Simulation summary

an N vacancy with added H near the interface of h-BN on monolayer WSe2, 1.9 Å into the h-BN from interface 1 | TASK (remark: one site in one model; a metastable level in HSE06; includes a wider rearrangement of the stack; its depth differs with its charge; the same calculation in HSE06 missed its lab check) | Fermi level at the +2/+1 charge-state crossover, relative to the monolayer WSe$_2$ VBM 0.14 eV
W at the Hf site near the interface of a-HfO$_2$ on ML WSe$_2$, a-HfO$_2$ side, 1.8 Å from interface 1, site with 5 O nearest neighbors | TASK (remark: one site in one model; one charge is only metastable; includes a wider rearrangement of the stack; the same calculation in HSE06 missed its lab check) | Fermi level at the +1/0 charge-state crossover, relative to the monolayer WSe$_2$ VBM 1.59 eV